First-principles data

HSE06 run on Li3Cu3Zn2Al6SeS13 (P1) finished: calculated band gap E_g = 3.02 eV
HSE06 with spin-orbit coupling run on RbTlSn2O3 (P213) finished: calculated band gap E_g = 2.01 eV